First-principles data

| crystal | symmetry | system | functional | nearest-neighbour distance d_NN of W (neighbour: Te), charge 0 [Å] |
|---|---|---|---|---|
| rhombohedral Sb2Te3 | R-3m | interstitial W | hybrid DFT (HSE06) | 2.46 |